Calculated properties

Formula & Symmetry & Case & Functional & Remark & Result \\
\hline
VTaCSe2 & P3m1 & sheet, 1 layer & HSE06+D3(BJ) & - & N(E) within ~0.2 eV of E$_{F}$ 0.172 states/eV per atom \\
rhombohedral Al$_{6}$Ge$_{5}$ (aluminum germanide) & R$\bar{3}$c & Sn incorporated on the Al sublattice (SnAl), substituted fraction x = 1/24 & DFT-HSE06 & - & computed width of the largest electronic gap close to E$_{F}$ 0.610 eV; computed E$_{gap}$ (HOMO-LUMO) 0.000 eV \\
trigonal Fe$_{5}$Ge (iron germanide) & P$\bar{3}$m1 & - & DFT-r2SCAN & doubtful & incompressibility 166 GPa \\
monoclinic In$_{6}$As$_{5}$Sb & C2 & - & DFT-HSE06 & - & computed width of the largest electronic gap close to E$_{F}$ 0.282 eV; computed E$_{gap}$ (HOMO-LUMO) 0.282 eV \\
rhombohedral Mg$_{2}$Zn$_{3}$STe$_{4}$ & R3m & - & DFT-r2SCAN & - & a 4.306 Å; c 52.80 Å; theoretical density 4.625 g/cc; average nearest-neighbor distance ⟨d$_{NN}$⟩ 2.595 Å; shortest nearest-neighbor distance 2.445 Å \\
monoclinic HfAsO$_{4}$F & C2/m & N incorporated on the O sublattice (NO) (site 1 of 3), substituted fraction x = 1/16 & DFT-r2SCAN & - & net magnetic moment of the simulation cell (spin only) 1 μ_B; largest local magnetic moment (spin contribution) 0.642 μ_B \\
Sc2PdAu & P4/mmm & neutral Au-on-Sc antisite, 32-atom cell & DFT-PBEsol & - & N(E) within ~0.4 eV of E$_{F}$ 0.701 states/eV per atom \\
Cu2CdGeSeTe3 & Cm & - & DFT-PBEsol & - & cell volume per atom 27 Å^3/atom \\